First-principles data

K2S2O5 (space group P21/m), -0.75% biaxial strain in the (001) plane / PET-MAD-S 1.6+D3(BJ) (machine-learned potential) (remark: without LO-TO splitting) / ω_max(Γ): 1157 cm^-1
cadmium zinc selenide Cd₂ZnSe₃ (space group Imm2) / PBEsol (remark: without LO-TO splitting) / ω_max(Γ): 214 cm^-1